First-principles data

* single Al-for-Si substitution 2.6 Å under the mixed Si–Ti termination of Ti5Si3(0001): rev-vdW-DF2 (remark: this method missed its lab check on pure metals) energy to replace one silicon atom with aluminum using the elemental solids as reservoirs 1.29 eV, solute segregation energy (zero at the corresponding site 5.1 Å deep, negative where this site is more stable) -0.07 eV
* one O atom filling a single Ti vacancy 1.8 Å beneath the Si-terminated (111) facet of TiSi2 (C54), a < b < c setting, O relaxes off-site: r2SCAN+rVV10 on rescaled rev-vdW-DF2 geometries (remark: the same calculation in rev-vdW-DF2 missed its lab check on pure metals; the clean surface is partly reconstructed; metastable, as the impurity lies over 1 eV lower away from the site) substitution energy of O for Ti (O referenced to gas-phase H2O minus H2, Ti to solid Ti) 3.30 eV, solute segregation energy (zero at the corresponding site 4.7 Å deep, negative where this site is more stable) -0.30 eV
* vanadium in place of an tungsten atom in amorphous WN, averaged over the different sites: PBEsol on r2SCAN geometries (remark: not checked against measurements; a learned potential made the glass) ΔE_sub, reference: bulk V, bulk W -1.25 eV
* Cu substituting for one Ru atom 0.8 Å beneath the stepped Ru(10-15) surface: rev-vdW-DF2 (remark: this method missed its lab check on pure metals) energy to replace one ruthenium atom with copper using the elemental solids as reservoirs 0.16 eV, solute segregation energy (zero at the corresponding site 3.9 Å deep, negative where this site is more stable) -0.68 eV
* C in place of one Ir atom in the top plane of the Ir(111) surface, C relaxes off the site: BEEF-vdW on rescaled rev-vdW-DF2 geometries (remark: the same calculation in rev-vdW-DF2 missed its lab check on pure metals; metastable, as the impurity lies lower away from the site) ΔEf(C_Ir) vs. CH4(g) − 2 H2(g) and solid Ir 3.72 eV, solute segregation energy (zero at the corresponding site 4.4 Å deep, negative where this site is more stable) -0.80 eV
* Ge in place of one Cu atom 2.5 Å below the Cu(110) surface: r2SCAN+rVV10 on rescaled rev-vdW-DF2 geometries (remark: the same calculation in rev-vdW-DF2 missed its lab check on pure metals) energy to replace one copper atom with germanium using the elemental solids as reservoirs 0.06 eV, solute segregation energy (zero at the corresponding site 3.7 Å deep, negative where this site is more stable) 0.03 eV
* one In-for-Si substitution 3.0 Å deep in NiSi2(111) with Si termination: RPBE on rescaled rev-vdW-DF2 geometries (remark: the same calculation in rev-vdW-DF2 missed its lab check on pure metals) In-on-Si defect formation energy E_f (chemical potentials: gas-phase InH3 − 3/2 H2 for In, elemental solid for Si) -0.80 eV, solute segregation energy (zero at the corresponding site 4.6 Å deep, negative where this site is more stable) -0.06 eV
* Sc_Si in NiSi(111) (Ni/Si-terminated, site depth 4.9 Å), lattice constants ordered b < a < c: RPBE on rescaled rev-vdW-DF2 geometries (remark: the same calculation in rev-vdW-DF2 missed its lab check on pure metals) energy to replace one silicon atom with scandium using the elemental solids as reservoirs 0.10 eV